Computed values

- solid Y(C5H4SiMe3)3 (C5H4SiMe3 has SMILES C[Si](C)(C)c1cc[cH-]c1), molecular crystal, space group Pbca, Z = 8: rev-vdW-DF2 (remark: this method missed its lab check on differences between like compounds; this functional's sublimation energies depend on the pseudopotentials) sublimation energy excluding zero-point and thermal contributions 156.6 kJ mol⁻¹, approximate solid-to-gas enthalpy change at 298 K (static energy change − 2RT) 151.7 kJ mol⁻¹, energy cost of breaking up the lattice into free molecules without geometry relaxation 165.1 kJ mol⁻¹, molecular relaxation energy (gas-phase minimum minus isolated molecule at its crystal geometry) -8.5 kJ mol⁻¹
- Zn4SeS3 in P-43m, Bi on Zn's site, an ordered alloy: DD-RSH-CAM nearest-neighbour distance dNN of Bi (neighbour: S), charge -1 2.71 angstrom, Bi off-site displacement, q = -1 0.71 angstrom